Calculated properties

With DFT (PBEsol), we obtain for the step along [010] on the (100) surface of Al in Fm-3m (unreconstructed, one layer high, from the vicinal (501) surface with terraces 10.0 Å wide, for the Al atom with 9 neighbours within 3.41 Å) an outward relaxation perpendicular to the vicinal surface relative to the bulk-terminated position of 0.14 angstrom and a mean bond-length relaxation (d − d_bulk)/d_bulk of 1.0 %.